Nb2F5 (space group Im-3m)
functional: r2SCAN
phonon free energy at 50 K: 55 meV per atom
phonon free energy at 100 K: 53 meV per atom
phonon free energy at 200 K: 43 meV per atom
phonon free energy at 298 K: 24 meV per atom
phonon free energy at 600 K: -72 meV per atom
phonon free energy at 1000 K: -257 meV per atom

Ba2AlTe4 (space group P21/m, No. 11), hole carriers
functional: HSE06 + spin-orbit coupling
absolute Seebeck coefficient S(T = 300 K) at doping level N = 1e+18 cm⁻³: 19 μV/K
absolute Seebeck coefficient S(T = 300 K) at doping level N = 1e+19 cm⁻³: 18 μV/K
absolute Seebeck coefficient S(T = 300 K) at doping level N = 1e+20 cm⁻³: -19 μV/K
absolute Seebeck coefficient S(T = 300 K) at doping level N = 1e+21 cm⁻³: 6 μV/K

SnGeTe3 (space group P-31m), at 600 K
functional: r2SCAN+rVV10
third-order force as a percentage of the second-order force for classical thermal displacements: 29
4ph percentage of the scattering rate of heat-carrying modes: 12
100 × κC/(κP + κC): 14

β-plumbic oxide, hole carriers
functional: HSE06 + spin-orbit coupling
absolute Seebeck coefficient S(T = 600 K) at doping level N = 1e+18 cm⁻³: -32 μV/K
absolute Seebeck coefficient S(T = 600 K) at doping level N = 1e+19 cm⁻³: 2 μV/K
absolute Seebeck coefficient S(T = 600 K) at doping level N = 1e+20 cm⁻³: 242 μV/K
absolute Seebeck coefficient S(T = 600 K) at doping level N = 1e+21 cm⁻³: 196 μV/K

ScPSe2S2 (space group P-1, No. 2)
functional: r2SCAN and r2SCAN+rVV10
ε_inf: 6.09
ionic permittivity: 3.14
refractive index: 2.47
optical anisotropy Δn: 0.487
below-gap reflectance: 0.179
electronic polarizability αe: 21.6 Å³ per formula unit

TiS5 (space group Cmcm)
functional: r2SCAN + spin-orbit coupling
remark: The undoped crystal's own electrons and holes change the coefficient by 10 μV/K or more up to 10¹⁹ per cm³ at 300 K, up to 10¹⁹ at 600 K and up to 10²⁰ at 900 K, and the second set's often at heavier doping and lower temperature too. Those values, of which some even have their sign reversed, hang on the gap, and on giving electrons and holes the same relaxation time. r2SCAN usually makes a gap too narrow. HSE06 gives these bands a gap of 0.06 eV
intrinsic a-axis conductivity per unit relaxation time (σa/τ) at T = 300 K: 6.9 ×10¹⁸ per Ω m s
intrinsic a-axis conductivity per unit relaxation time (σa/τ) at T = 600 K: 19 ×10¹⁸ per Ω m s
intrinsic a-axis conductivity per unit relaxation time (σa/τ) at T = 900 K: 30 ×10¹⁸ per Ω m s
b-axis electrical conductivity per relaxation time σ/τ of the undoped material at 300 K: 0.10 ×10¹⁸ per Ω m s
b-axis electrical conductivity per relaxation time σ/τ of the undoped material at 600 K: 0.13 ×10¹⁸ per Ω m s
b-axis electrical conductivity per relaxation time σ/τ of the undoped material at 900 K: 0.22 ×10¹⁸ per Ω m s

sigma-Ta2Al, 300 K
functional: r2SCAN
κ-weighted median phonon group velocity for transport along the least conductive direction: 1.9 km s⁻¹
median phonon lifetime (heat-carrying modes, minimum-κ direction): 57 ps

Mn5SiB2 (space group I4/mcm)
functional: r2SCAN
average on-site harmonic force constant for manganese: 218 N/m
average on-site harmonic force constant for silicon: 239 N/m
average on-site harmonic force constant for boron: 189 N/m

Zn2Mn3O8 (space group P63mc), at 300 K
functional: r2SCAN+U
κ_lat: 13 W/(m K)
isotopically pure κph: 14 W/(m K)
κ_lat (grain size 100 nm): 7.5 W/(m K)
phonon thermal diffusivity Dph: 4.6 mm²/s
isochoric heat capacity per unit volume: 2.94 MJ/(m³ K)
heat-capacity-weighted anharmonic phonon linewidth as a percentage of frequency: 1.0

MgSiO3 (magnesium metasilicate) (space group Pbcn, No. 60), 300 K
functional: r2SCAN
a-axis lattice thermal conductivity: 3.1 W/(m K)
κph ∥ b: 3.7 W/(m K)
LTC along the c-axis: 8.4 W/(m K)
experimental value: MgSiO3 (enstatite, Pbca): thermal conductivity 4.5 W/(m K) (298 K, average of literature measurements, mostly 20-35 C), thermal conductivity 4.34 W/(m K) (293 K)

Mg6ZrO8 (space group Fm-3m, No. 225)
functional: r2SCAN
remark: without LO-TO splitting
maximum zone-center phonon frequency (no LO-TO splitting): 689 cm⁻¹

Sn(PF6)F (space group P1)
functional: r2SCAN+rVV10 and r2SCAN
largest longitudinal component of the piezoelectric stress tensor in any direction: 0.99 C/m²
maximum d33 over all directions: 37.9 pC/N
maximum piezoelectric strain constant in shear: 50.0 pC/N
magnitude of the piezoelectric charge constant under hydrostatic pressure: 27.8 pC/N
maximum longitudinal piezoelectric voltage coefficient: 238 mV m/N
(k_t²)_max: 19.5 %